{"compound": "2H-MoS2 (P63/mmc) with a substitutional P_S density of 5.8×10²⁰ cm⁻³ (1.56% of the S sublattice)", "system": "layered bulk, neutral dopants in a periodic supercell, undoped r2SCAN+rVV10 lattice parameters, without SOC", "method": "LAK on r²SCAN+rVV10 geometries", "remark": "not checked against measurements", "energy of the K conduction-band valley above the conduction-band minimum (undoped host) [eV]": 0.038, "doping-induced change in the K conduction-valley energy relative to the CBM [eV]": 0.002}
{"compound": "2H-MoTe2 (P63/mmc) doped on the Te site to S/(S + Te) = 6.25% (1.6×10²¹ cm⁻³)", "system": "layered bulk, neutral dopants in a periodic supercell, undoped r2SCAN+rVV10 lattice parameters, without SOC", "method": "HSE06 on r²SCAN+rVV10 geometries", "remark": "not checked against measurements", "energy of the K conduction-band valley above the conduction-band minimum (undoped host) [eV]": 0.175, "Ev − Ev,K (undoped host) [eV]": 0.054, "doping-induced change in the K valence valley depth beneath the valence band top [eV]": 0.091}